Simulation summary

Compound	Symmetry	Method	Remark	Result
BaBiAlO4	P2_1/m	DFT (r2SCAN)	-	vibrational free energy at 50 K 60 meV per atom; vibrational free energy at 100 K 57 meV per atom; vibrational free energy at 200 K 42 meV per atom; vibrational free energy at 298 K 20 meV per atom; vibrational free energy at 600 K -86 meV per atom; vibrational free energy at 1000 K -282 meV per atom
MnIn2TiO6	R3	r2SCAN+U and HSE06	-	longitudinal piezoelectric e constant maximised over direction 1.53 C m⁻²; piezoelectric coefficient d33 maximized over crystal orientation 9.5 pC/N; maximum shear piezoelectric response d_shear 17.8 pC/N; unsigned hydrostatic piezo coefficient dh 7.0 pC/N; maximum longitudinal piezoelectric voltage coefficient g33* 54.8 mV m/N; max. thickness-mode k² 5.9 %
Sr3Ce2PaN6	C2/m	DFT (r2SCAN)	-	vibrational free energy at 50 K 42 meV per atom; vibrational free energy at 100 K 39 meV per atom; vibrational free energy at 200 K 25 meV per atom; vibrational free energy at 298 K 1 meV per atom; vibrational free energy at 600 K -114 meV per atom; vibrational free energy at 1000 K -324 meV per atom
WMo2Te2Se4	P3m1	r2SCAN with spin–orbit coupling	The undoped crystal's own electrons and holes change the coefficient by 10 μV/K or more up to 10¹⁹ per cm³ at 600 K and up to 10²⁰ at 900 K, and the second set's often at heavier doping and lower temperature too. Those values, of which some even have their sign reversed, hang on the gap, and on giving electrons and holes the same relaxation time. r2SCAN usually makes a gap too narrow. HSE06 gives these bands a gap of 0.69 eV	ni at 300 K 1.1e+15 per cm³; ni at 600 K 7.1e+17 per cm³; ni at 900 K 8.2e+18 per cm³